{"formula": "Ir", "sg": "Fm-3m", "case": "decohesion at a (111) layer of cadmium atoms substituting for iridium, cadmium sheet concentration 3.91/nm², equivalent to 1 in every 4 primitive planar cells, neutral supercell, to be split at an interlayer distance of 2.22 Å, Cd in the still intact crystal", "xc": "DFT-r2SCAN", "Bader charge of Cd [e]": 0.68, "shortest Cd-Ir distance [Å]": 2.718, "expansion normal to the sheet [Å]": 0.10}
{"formula": "TiN", "sg": "Fm-3m", "case": "additional atom of cadmium, kick-out configuration on an Ti site", "xc": "DFT-r2SCAN", "Bader charge of Cd [e]": 0.88, "magnetic moment of Cd [μB]": 0, "relaxation volume [Å³]": 28.4, "shortest Cd-N distance [Å]": 2.06, "shortest Cd-Ti distance [Å]": 2.32}
{"formula": "CdTe", "case": "In_Cd–Cl_Te center, in the q = 0 charge state", "xc": "DFT-r2SCAN", "Bader charge of Cd (mean over 3 atoms 3.1 Å from the defect's centre) [e]": 0.69, "Bader charge of Te (mean over 3 atoms 4.4 Å from the defect's centre) [e]": -0.62, "Bader charge of Te (mean over 3 atoms 4.6 Å from the defect's centre) [e]": -0.60, "Bader charge of Te (mean over 3 atoms 5.1 Å from the defect's centre) [e]": -0.58, "Bader charge of Cd (mean over 3 atoms 5.8 Å from the defect's centre) [e]": 0.60}
{"formula": "Mo", "sg": "Im-3m", "case": "Cd on Mo's site", "xc": "DFT-r2SCAN", "Bader charge of Cd [e]": -0.25, "magnetic moment of Cd [μB]": 0, "relaxation volume [Å³]": 2.9, "shortest Cd-Mo distance [Å]": 2.80}